Simulation summary

LiFeF3 (No. 11) by r²SCAN+U => magnetic moment 0.00 μB per atom
BaAg2SbSe4 (No. 23) by r²SCAN+rVV10 => magnetic moment 0.00 μB per atom
FeCoIr2 (No. 119) by r2SCAN => magnetic moment 1.19 μB per atom
Co2Ni5Rh4 (No. 12) by r2SCAN => magnetic moment 1.06 μB per atom